{"compound": "CsRbNaScF6", "space_group": "F-43m, #216", "method": "DFT-LDA", "average volume per atom [Å3/atom]": 15.2}
{"compound": "Pb2AlGa3O8", "space_group": "P1, #1", "method": "DFT-LDA", "enthalpy of formation [eV atom⁻¹]": -2.11}